DFT results

Crystal, Symmetry, Method, Remark, Formation energy per atom [eV per atom]
HfZrGe2O8, "I-4m2, tetragonal", r2SCAN meta-GGA, doubtful: it includes the strain energy of another functional's geometry, -2.83
W3NbS7Se, "P3m1, trigonal", PBE+D3(BJ), -, -0.96
Eu2Pt7In16, "Cmmm, orthorhombic", PBE+U, -, -0.49
RuPdGe2, Pmc21, DFT (PBEsol), -, -0.42